1. Mg7Be15In2Te24 (P1), carriers: both: HSE06 HSE06 electron effective mass along the lightest direction without SOC 0.60 m_e, maximum eigenvalue of the non-SOC HSE06 electron effective mass tensor 2.74 m_e, assured DOS mass m_d* for electrons from non-SOC HSE06 0.73 m_e, conduction-band complexity factor from non-SOC HSE06 1.4, assured Fermi surface complexity factor for electrons from HSE06 without spin-orbit coupling 1.0, min[E_CB2(k) − E_CB1(k)] near the CBM (HSE06, SOC neglected) 0.19 eV